* aqueous-phase deprotonation reaction [Fe(C2H3O2)(H2O)5]²⁺ → [Fe(C2H3O2)(OH)(H2O)4]⁺ + H⁺, ligand, in any protonation state: acetate: PBE0-D3(BJ)/SMD//B3LYP-D4 with no outer waters and a literature proton hydration energy (remark: the same calculation in ωB97M-V/SMD missed its lab check; the method's mean absolute error on like measurements is 4.1 log units) pKa at 25 °C -0.6
* aqueous-phase deprotonation reaction [Ni(C6H5N3)(H2O)5]²⁺ → [Ni(C6H4N3)(H2O)5]⁺ + H⁺, ligand, in any protonation state: benzotriazole: ωB97M-V/C-PCM//B3LYP-D4 with no outer waters and a literature proton hydration energy (remark: the same calculation in ωB97M-V/SMD missed its lab check) pKa at 25 °C 3.1
* the aqueous equilibrium [ZrF(OH)(H2O)6]²⁺ ⇌ [ZrF(OH)2(H2O)4]⁺ + H2O + H⁺: ωB97M-V/SMD//B3LYP-D4 with no outer waters and a literature proton hydration energy (remark: this method missed its lab check; the method's mean absolute error on like measurements is 4.1 log units) pKa at 25 °C -3.1, standard Gibbs energy of reaction at 25 °C -17.7 kJ/mol
* dissociation C7H6N2 ⇌ C7H5N2⁻ + H⁺ in water, ligand, in any protonation state: benzimidazole: ωB97M-V/SMD//B3LYP-D4 with 12 explicit outer waters (remark: the method's mean absolute error on like measurements is 1.1 log units) pKa at 25 °C 13.0, standard Gibbs energy of reaction at 25 °C 73.9 kJ/mol
* ionization of neutral VO(O2)(OH)(H2O)3 in water yielding the VO(O2)(OH)2⁻ anion, H⁺ and 2 H2O, ligand, in any protonation state: peroxide: ωB97M-V/C-PCM//B3LYP-D4 with no outer waters and a literature proton hydration energy (remark: the same calculation in ωB97M-V/SMD missed its lab check) pKa at 25 °C -6.8
* aqueous-phase conversion of [TaF5(OH)]⁻ to [TaOF5]²⁻ with release of H⁺: ωB97M-V/SMD//B3LYP-D4 with 12 explicit outer waters plus a DLPNO-CCSD(T) correction found without them (remark: the same calculation in ωB97M-V/SMD missed its lab check; the method's mean absolute error on like measurements is 1.9 log units) pKa at 25 °C 3.6
* aqueous equilibrium HCl ⇌ Cl⁻ + H⁺: r2SCAN-D4/SMD//B3LYP-D4 with no outer waters and a literature proton hydration energy (remark: the same calculation in ωB97M-V/SMD missed its lab check; the method's mean absolute error on like measurements is 3.4 log units) pKa at 25 °C 0.1
* dissociation C2H4N4 ⇌ C2H3N4⁻ + H⁺ in water, ligand, in any protonation state: 3-amino-1,2,4-triazole: ωB97M-V/SMD//B3LYP-D4 with no outer waters and a literature proton hydration energy (remark: this method missed its lab check; the method's mean absolute error on like measurements is 3.0 log units) pKa at 25 °C 14.4, standard Gibbs energy of reaction at 25 °C 82.5 kJ/mol
* the aqueous equilibrium [Cr(H2O)6]³⁺ ⇌ [Cr(OH)(H2O)5]²⁺ + H⁺: LC-ωPBE-D3(BJ)/SMD//B3LYP-D4 with no outer waters and a literature proton hydration energy (remark: the same calculation in ωB97M-V/SMD missed its lab check; the method's mean absolute error on like measurements is 4.1 log units) pKa at 25 °C -3.0
* loss of H⁺ and H2O from [Zn(C3H3O4)(H2O)5]⁺ to give [Zn(C3H2O4)(H2O)4] in water, ligand, in any protonation state: malonate: r2SCAN-D4/SMD//B3LYP-D4 with no outer waters and a literature proton hydration energy (remark: the same calculation in ωB97M-V/SMD missed its lab check; the method's mean absolute error on like measurements is 4.0 log units) pKa at 25 °C 1.3
* the aqueous equilibrium H3NSO3 ⇌ H2NSO3⁻ + H⁺, ligand, in any protonation state: sulfamate: DLPNO-CCSD(T)/CBS//B3LYP-D4 plus ωB97M-V/SMD solvation with no outer waters and a literature proton hydration energy (remark: the same calculation in ωB97M-V/SMD missed its lab check; the method's mean absolute error on like measurements is 3.2 log units) pKa at 25 °C 0.4
* loss of H⁺ and H2O from [Mg(HO2)(H2O)5]⁺ to give [Mg(HO2)(OH)(H2O)3] in water, ligand, in any protonation state: peroxide: ωB97M-V/SMD//B3LYP-D4 with no outer waters and a literature proton hydration energy (remark: this method missed its lab check; the method's mean absolute error on like measurements is 4.1 log units) pKa at 25 °C 12.0, standard Gibbs energy of reaction at 25 °C 68.8 kJ/mol
* aqueous-phase deprotonation reaction [Pd(OH)2(H2O)4]²⁺ → [Pd(OH)3(H2O)3]⁺ + H⁺: ωB97M-V/SMD//B3LYP-D4 with no outer waters and a literature proton hydration energy (remark: this method missed its lab check; the method's mean absolute error on like measurements is 4.1 log units) pKa at 25 °C -10.0, standard Gibbs energy of reaction at 25 °C -56.8 kJ/mol
* the aqueous equilibrium [PtCl2(OH)2(H2O)2] ⇌ [PtCl2(OH)3(H2O)]⁻ + H⁺: ωB97M-V/C-PCM//B3LYP-D4 with no outer waters and a literature proton hydration energy (remark: the same calculation in ωB97M-V/SMD missed its lab check) pKa at 25 °C 0.0
* [In(C2H7NO)(H2O)4]3+ = [In(C2H7NO)(OH)(H2O)3]2+ + H+ (aqueous), ligand, in any protonation state: ethanolamine: r2SCAN-D4/SMD//B3LYP-D4 with no outer waters and a literature proton hydration energy (remark: the same calculation in ωB97M-V/SMD missed its lab check; the method's mean absolute error on like measurements is 4.0 log units) pKa at 25 °C -0.1
* [Al(NH2OH)(H2O)5]3+ = [Al(NH2OH)(OH)(H2O)4]2+ + H+ (aqueous), ligand, in any protonation state: hydroxylamine: ωB97M-V/C-PCM//B3LYP-D4 with no outer waters and a literature proton hydration energy (remark: the same calculation in ωB97M-V/SMD missed its lab check) pKa at 25 °C -9.8